DFT results

When a neutral Al antisite on the Ga site (Al_Ga) (site 1 of 2) in In3Ga2Al3N8 (Cmm2) (supercell size: 32 atoms, reference: pure elements) is calculated with MACE-MPA-0 (machine-learned potential), the defect formation enthalpy ΔHf is -1.83 eV.
We ran HSE06 on SrScAgSSe2 (110) (Cmcm) (11.5 Å thick film) and found that its calculated VBM–CBM gap is 2.32 eV.